r2SCAN meta-GGA run on YCuP2 (P21/m) finished: phonon-limited resistivity at 300 K along the best direction in r2SCAN = 17.70 μΩ cm, ratio of the highest to the lowest resistivity by direction in r2SCAN = 10.49, phonon-limited resistivity at 77 K by Ziman's formula in r2SCAN = 3.62 μΩ cm, rise of the phonon-limited resistivity with temperature at 300 K = 0.384 % per K, Drude lifetime of the electrons at 300 K in r2SCAN = 20.6 fs, plasma energy in r2SCAN = 2.76 eV